Calculated properties

PBEsol gives WMoRhCo5 (space group Amm2) a theoretical band gap of 0.00 eV.